compound & space group & system & method & result & experiment \\
\hline
λ-ditantalum pentoxide & Pbam & - & r²SCANh & total (electronic + ionic) dielectric constant 54 & Ta2O5 (phase not stated): static permittivity = 26 (approximate) \\
zinc blende germanium carbide & - & temperature: 300 & Boltzmann equation in r²SCAN+rVV10 & average κ$_{lat}$ (r2SCAN+vdW, 300 K) 275.3 W/(m K); 300 K lattice thermal conductivity (LTC) in the lowest-κ direction from r2SCAN Boltzmann transport calculations 275.27 W/(m K); ratio of maximum to minimum directional lattice thermal conductivity at 300 K from the Boltzmann transport equation with the r2SCAN functional 1.00; average frequency-normalised phonon linewidth at 300 K (Boltzmann transport, r2SCAN) 0.10 %; r2SCAN BTE coherent share of κ$_{lat}$ at 300 K 1.00 % & - \\